tetragonal Cu7Be in P4/mmm, tetragonal (slab: large) was studied in RPBE (remark: −0.25 eV on another face), where its H adsorption energy (RPBE) equals 0.032 eV.
Within r2SCAN meta-GGA, the (0001) surface of Nb7Fe6 in R-3m (remark: on the Nb side of (0001), next to Nb) is found to have a DFT-r2SCAN reaction barrier for H2O dissociation from the adsorbed molecular precursor of 0.25 eV, a r2SCAN energy of H2O fragments coadsorbed on neighboring sites of -2.79 eV and an ETS(H2O dissociation, r²SCAN) of -0.589 eV.